Calculated properties

When neutral S_Hg (next to 2 Cl) in K2Hg2SO3Cl4 (space group P21/m) (24-atom cell) is calculated with r2SCAN+D3(BJ), the total spin moment ms of the cell is 2 μB and the largest single-site spin moment (m_max) is 0.879 μB.